{"compound": "Ba3In2Se6", "space_group": "I4/mmm, no. 139", "method": "r2SCAN meta-GGA", "density of electronic states g(E) within roughly 0.4 eV on either side of the Fermi level [states/eV per atom]": 0.169}
{"compound": "CrPd5Cu2", "space_group": "I4/mmm, no. 139", "system": "at the lattice parameters of CrNi5Cu2", "method": "r2SCAN meta-GGA", "bulk modulus K [GPa]": 530}